## Nd2Fe9Al8 (space group R-3m)
r2SCAN results
remark: 4f moments left out; the magnetic order is undecided
net magnetization: 1.0 Bohr magnetons per atom

## ScZr5C6 (space group C2/m)
r2SCAN results
net magnetization: 0.0 Bohr magnetons per atom

## In12Ga4BiP15 (space group P-4m2)
r2SCAN results
net magnetization: 0.0 Bohr magnetons per atom

## Ti9In4C6 (space group P3m1)
r2SCAN results
net magnetization: 0.0 Bohr magnetons per atom

## ZrCo4B4 (space group P42/n)
r2SCAN results
net magnetization: 0.0 Bohr magnetons per atom

## ReB4 (space group P63/mmc)
r2SCAN results
net magnetization: 0.0 Bohr magnetons per atom

## Ag8In8AsTe7S7At (space group P1)
HSEsol results
net magnetization: 0.0 Bohr magnetons per atom

## Sc3Hf11C13 (space group R-3m)
r2SCAN results
remark: the magnetic order is undecided
net magnetization: 0.0 Bohr magnetons per atom

## Na2Ta7Nb2C9 (space group I4/mmm)
revTPSS results
net magnetization: 0.0 Bohr magnetons per atom

## MnGeN2 (space group Pna21)
HSE06 results
net magnetization: 0.0 Bohr magnetons per atom

## Ca2SnTe3 (space group Immm)
r²SCAN+rVV10 results
net magnetization: 0.0 Bohr magnetons per atom

## Zr12Au4C9Bi6 (space group C2/m)
r2SCAN results
net magnetization: 0.0 Bohr magnetons per atom